* tetragonal Mg4FeRh5 in P4/mmm: r2SCAN mean Bader basin volume (Mg) 5.1 Å³, mean Bader basin volume (Fe) 10.6 Å³, mean Bader basin volume (Rh) 22.7 Å³
* triclinic Li6Co2O7 in P-1: r2SCAN+U mean Bader basin volume (Li) 2.9 Å³, mean Bader basin volume (Co) 6.7 Å³, mean Bader basin volume (O) 13.6 Å³
* triclinic TlAg2AuF8 in P-1: r2SCAN mean Bader basin volume (Tl) 15.6 Å³, mean Bader basin volume (Ag) 18.3 Å³, mean Bader basin volume (Au) 17.8 Å³, mean Bader basin volume (F) 13.7 Å³
* cubic SrPdAu4 in F-43m: r2SCAN mean Bader basin volume (Sr) 16.8 Å³, mean Bader basin volume (Pd) 21.9 Å³, mean Bader basin volume (Au) 20.4 Å³